* α-cristobalite SiO<sub>2</sub>(101) surface with 4.9 single silanol groups per nm², band of the C-H stretch of CH3 bonded to N (the lower in wavenumber of 2 such; one mode per cell) at the reacting site after the step La-O-H* + Hf(NMe2)4 → La-O-Hf(NMe2)3* + HNMe2 (earlier: LaCp3 binds at O-H and loses Cp as CpH, then H2O replaces the grafted group's Cp with OH, releasing CpH (twice)), simulation cell of 1.6 nm²: PBEsol (remark: not checked against measurements; another conformer than in r2SCAN+rVV10; other bonds also changed, which the equation doesn't show; the product may have lower forms; rough, from few k-points) IR band intensity per simulation cell (sum over both field directions parallel to the surface) 92 km/mol
* polar-oriented GaN with SiO<sub>2</sub> overlayers, Ga atom (bonded to 2 O at 1.78 to 2.04 Å and 2 N at 1.91 to 1.92 Å; 2.0 Å from the defect's centre; 0.7 Å into the GaN from the interface at the Ga face (0001) of GaN) at an N vacancy (charge 0; spin moment 1 μB; 1.3 Å into the GaN from the interface at the Ga face (0001) of GaN) in a stack: r2SCAN ΔSCF on HSE06 geometries (remark: atoms' shifts narrowly missed their lab check; one small model of the interface; the mean of any spin-split line; atoms move off their sites) Ga 2p XPS chemical shift relative to the average binding energy inside defect-free GaN 0.18 eV